DFT results

compound, space group, system, method, remark, result
LaRhIn2, Cmcm, -, GGA-PBEsol, -, density of states within about 0.2 eV of the Fermi energy 0.456 states/eV per atom
GdPdAl, -, "(10-10) film, about 12 Å thick, with Sc for the outermost Gd", GGA-PBEsol, -, density of states within about 0.2 eV of the Fermi energy 0.750 states/eV per atom; spin polarisation of the electronic states near the Fermi level 3.50 %; maximum local spin moment 6.996 Bohr magnetons
RhCoZnAl, F-43m, "(110) facet, 4.1 Å thick", HSE06, -, density of states within about 0.2 eV of the Fermi energy 0.373 states/eV per atom; spin polarisation of the electronic states near the Fermi level 9.11 %; maximum local spin moment 1.923 Bohr magnetons
FeCoPt4Ni4, P4mm, -, HSE06, -, density of states within about 0.2 eV of the Fermi energy 0.364 states/eV per atom; spin polarisation of the electronic states near the Fermi level -40.14 %; maximum local spin moment 3.388 Bohr magnetons
MgIn2P2, P6_3/mmc, "(10-10) facet, 10.2 Å thick", GGA-PBEsol, -, density of states within about 0.2 eV of the Fermi energy 0.629 states/eV per atom
ZrSeTe, Cm, "sheet, 1 layer", rVV10, -, density of states within about 0.2 eV of the Fermi energy 0.232 states/eV per atom
TiMoGe4, F222, "(110) facet, 6.4 Å thick", HSE06, doubtful, density of states within about 0.2 eV of the Fermi energy 0.339 states/eV per atom
VPd6Cu5, Cmmm, "(010) facet, 17.5 Å thick", HSE06, -, density of states within about 0.2 eV of the Fermi energy 0.359 states/eV per atom
Ti4Mo, P2_1/m, "(010) facet, 8.7 Å thick", r²SCAN, -, density of states within about 0.2 eV of the Fermi energy 1.313 states/eV per atom
V4GaGe, P4/mmm, "(110) facet, 8.9 Å thick", r²SCAN, -, density of states within about 0.2 eV of the Fermi energy 0.578 states/eV per atom; spin polarisation of the electronic states near the Fermi level -2.94 %; maximum local spin moment 1.506 Bohr magnetons
NiBiTe, P3m1, "(11-20) facet, 12.0 Å thick", r2SCAN+rVV10, -, density of states within about 0.2 eV of the Fermi energy 0.382 states/eV per atom
Pt3In8Ga, Pm-3m, "(111) facet, 11.1 Å thick", MS-PBEl, doubtful, density of states within about 0.2 eV of the Fermi energy 0.428 states/eV per atom
AlB2, -, "(11-20) film, about 8 Å thick", WC, -, density of states within about 0.2 eV of the Fermi energy 0.191 states/eV per atom
Sc2SiSe, R-3m, "(11-20) facet, 5.7 Å thick", BEEF-vdW, -, density of states within about 0.2 eV of the Fermi energy 0.858 states/eV per atom
Ir2ZnGa, P4/mmm, "(110) facet, 10.6 Å thick", r²SCAN, doubtful, density of states within about 0.2 eV of the Fermi energy 0.439 states/eV per atom
δ-Pd2Al3, -, "(11-20) facet, 4.2 Å thick", LDA, -, density of states within about 0.2 eV of the Fermi energy 0.616 states/eV per atom
InNiSb, F-43m, "(110) facet, 8.7 Å thick", r²SCAN, -, density of states within about 0.2 eV of the Fermi energy 0.332 states/eV per atom
RhPt2Sn4, R-3m, -, r2SCAN+SOC, -, density of states within about 0.2 eV of the Fermi energy 0.336 states/eV per atom
PdTeI, P4_2/mmc, "(001) facet, 8.4 Å thick", HSE12, -, density of states within about 0.2 eV of the Fermi energy 0.329 states/eV per atom
Sc2ZnN, Cmcm, -, GGA-PBEsol, -, density of states within about 0.2 eV of the Fermi energy 0.470 states/eV per atom; arithmetic mean of the Voigt and Reuss shear moduli 66.64 GPa; isotropic Young's modulus in the Voigt–Reuss–Hill (VRH) scheme 167.4 GPa; ν (Hill average) 0.256; longitudinal acoustic velocity (polycrystalline average) 6.520 km/s; v_t (polycrystal) 3.733 km/s
Ti2GaN, -, "(11-20) film, about 9 Å thick (on the ordered crystal's own axes)", GGA-PBEsol, -, density of states within about 0.2 eV of the Fermi energy 0.613 states/eV per atom
MgSc4Ag5, P4/mmm, -, r2SCAN+D3(BJ)-ATM, -, density of states within about 0.2 eV of the Fermi energy 0.696 states/eV per atom
Ir4Co, -, "(0001) thin film, film thickness ~11 Å, {111}-oriented with respect to the parent cubic axes", MS1, -, density of states within about 0.2 eV of the Fermi energy 1.111 states/eV per atom; spin polarisation of the electronic states near the Fermi level -14.12 %; maximum local spin moment 1.731 Bohr magnetons
AuCu5, P-62m, -, HSE06, -, density of states within about 0.2 eV of the Fermi energy 0.238 states/eV per atom